Simulation summary

* Sc2Au4Zn5 intermetallic in Fmmm, No. 69: r²SCAN 44 component of the elastic stiffness tensor in Voigt notation 15.8 GPa, 55 component of the elastic stiffness tensor in Voigt notation 43.0 GPa, 66 component of the elastic stiffness tensor in Voigt notation 49.4 GPa
* Sr2Sb2O5 in Pnma, No. 62: r²SCAN 44 component of the elastic stiffness tensor in Voigt notation 32.2 GPa, 55 component of the elastic stiffness tensor in Voigt notation 15.6 GPa, 66 component of the elastic stiffness tensor in Voigt notation 28.7 GPa
* SrCa5S6 (strontium calcium sulfide) in C2/m, No. 12: r²SCAN 44 component of the elastic stiffness tensor in Voigt notation 47.7 GPa, 55 component of the elastic stiffness tensor in Voigt notation 47.9 GPa, 66 component of the elastic stiffness tensor in Voigt notation 40.8 GPa, 15 component of the elastic stiffness tensor in Voigt notation -9.7 GPa, 25 component of the elastic stiffness tensor in Voigt notation 9.5 GPa, 35 component of the elastic stiffness tensor in Voigt notation -0.1 GPa
* Ag2NiCr2S6 (silver nickel chromium sulfide) in C2/m, No. 12: r²SCAN 11 component of the elastic stiffness tensor in Voigt notation 120 GPa, 12 component of the elastic stiffness tensor in Voigt notation 30.7 GPa, 13 component of the elastic stiffness tensor in Voigt notation 40.6 GPa, 22 component of the elastic stiffness tensor in Voigt notation 109 GPa, 23 component of the elastic stiffness tensor in Voigt notation 23.3 GPa, 33 component of the elastic stiffness tensor in Voigt notation 156 GPa
* SrPd2GaSn intermetallic in P4/nmm, No. 129: r²SCAN 11 component of the elastic stiffness tensor in Voigt notation 123 GPa, 12 component of the elastic stiffness tensor in Voigt notation 45.2 GPa, 13 component of the elastic stiffness tensor in Voigt notation 78.7 GPa, 33 component of the elastic stiffness tensor in Voigt notation 98.4 GPa, 66 component of the elastic stiffness tensor in Voigt notation 7.9 GPa
* AuTeCl7 in P-1, No. 2: r2SCAN+rVV10 24 component of the elastic stiffness tensor in Voigt notation 1.1 GPa, 25 component of the elastic stiffness tensor in Voigt notation -1.6 GPa, 26 component of the elastic stiffness tensor in Voigt notation -1.8 GPa, 34 component of the elastic stiffness tensor in Voigt notation -3.3 GPa, 35 component of the elastic stiffness tensor in Voigt notation 1.1 GPa, 36 component of the elastic stiffness tensor in Voigt notation 0.7 GPa
* CuCo2F6 in P42/mnm: r2SCAN+U (remark: elastically unstable) 11 component of the elastic stiffness tensor in Voigt notation 129 GPa, 12 component of the elastic stiffness tensor in Voigt notation 109 GPa, 13 component of the elastic stiffness tensor in Voigt notation 97.0 GPa, 33 component of the elastic stiffness tensor in Voigt notation 198 GPa, 44 component of the elastic stiffness tensor in Voigt notation -13.1 GPa, 66 component of the elastic stiffness tensor in Voigt notation 94.7 GPa
* Sr6TiO8 in Fm-3m: r²SCAN 11 component of the elastic stiffness tensor in Voigt notation 187 GPa, 12 component of the elastic stiffness tensor in Voigt notation 52.8 GPa, 44 component of the elastic stiffness tensor in Voigt notation 57.4 GPa
* SmEr3S6 (samarium erbium sulfide) in P2_1/m, No. 11: r²SCAN 44 component of the elastic stiffness tensor in Voigt notation 40.1 GPa, 55 component of the elastic stiffness tensor in Voigt notation 39.4 GPa, 66 component of the elastic stiffness tensor in Voigt notation 25.9 GPa, 15 component of the elastic stiffness tensor in Voigt notation 0.4 GPa, 25 component of the elastic stiffness tensor in Voigt notation -1.0 GPa, 35 component of the elastic stiffness tensor in Voigt notation -9.1 GPa
* ordered ScIn0.75Ga0.25 in P4/mmm, No. 123: r²SCAN 11 component of the elastic stiffness tensor in Voigt notation 101 GPa, 12 component of the elastic stiffness tensor in Voigt notation 58.6 GPa, 13 component of the elastic stiffness tensor in Voigt notation 58.3 GPa, 33 component of the elastic stiffness tensor in Voigt notation 117 GPa, 44 component of the elastic stiffness tensor in Voigt notation 62.1 GPa, 66 component of the elastic stiffness tensor in Voigt notation 52.5 GPa
* LaCu9Ag2 in R-3m: r²SCAN 11 component of the elastic stiffness tensor in Voigt notation 171 GPa, 12 component of the elastic stiffness tensor in Voigt notation 91.5 GPa, 13 component of the elastic stiffness tensor in Voigt notation 88.9 GPa, 33 component of the elastic stiffness tensor in Voigt notation 193 GPa, 44 component of the elastic stiffness tensor in Voigt notation 46.9 GPa, 14 component of the elastic stiffness tensor in Voigt notation 4.2 GPa
* V2P4S13 in P-1, No. 2: r2SCAN+rVV10 24 component of the elastic stiffness tensor in Voigt notation -9.6 GPa, 25 component of the elastic stiffness tensor in Voigt notation 0.8 GPa, 26 component of the elastic stiffness tensor in Voigt notation 6.6 GPa, 34 component of the elastic stiffness tensor in Voigt notation -1.4 GPa, 35 component of the elastic stiffness tensor in Voigt notation 8.3 GPa, 36 component of the elastic stiffness tensor in Voigt notation -4.9 GPa
* CrBaP2O7 in P-1, No. 2: r2SCAN+U 44 component of the elastic stiffness tensor in Voigt notation 26.2 GPa, 55 component of the elastic stiffness tensor in Voigt notation 24.0 GPa, 66 component of the elastic stiffness tensor in Voigt notation 11.7 GPa, 14 component of the elastic stiffness tensor in Voigt notation 2.5 GPa, 15 component of the elastic stiffness tensor in Voigt notation -1.3 GPa, 16 component of the elastic stiffness tensor in Voigt notation -6.1 GPa
* Cu2NiO2 in C2/c: r2SCAN+U 11 component of the elastic stiffness tensor in Voigt notation 98.8 GPa, 12 component of the elastic stiffness tensor in Voigt notation 55.1 GPa, 13 component of the elastic stiffness tensor in Voigt notation 103 GPa, 22 component of the elastic stiffness tensor in Voigt notation 87.1 GPa, 23 component of the elastic stiffness tensor in Voigt notation 105 GPa, 33 component of the elastic stiffness tensor in Voigt notation 242 GPa
* Cs2PbThS4 in P2/m: r2SCAN+rVV10 46 component of the elastic stiffness tensor in Voigt notation 9.5 GPa
* RhPtSn4 intermetallic in P4/mmm, No. 123: r²SCAN 11 component of the elastic stiffness tensor in Voigt notation 158 GPa, 12 component of the elastic stiffness tensor in Voigt notation 87.2 GPa, 13 component of the elastic stiffness tensor in Voigt notation 85.0 GPa, 33 component of the elastic stiffness tensor in Voigt notation 160 GPa, 44 component of the elastic stiffness tensor in Voigt notation 36.6 GPa, 66 component of the elastic stiffness tensor in Voigt notation 37.2 GPa